DFT results

Formula & Case & Method & Activation barrier from the adsorbed reactant [eV] \\
\hline
reaction Al(N(CH3)2)(Me-amd)* → Al(Me-amd)* + N(CH3)2* on Al-terminated NiAl(100) & Me-amd: N,N'-dimethylacetamidinate & RPBE//rev-vdW-DF2 & 0.78 \\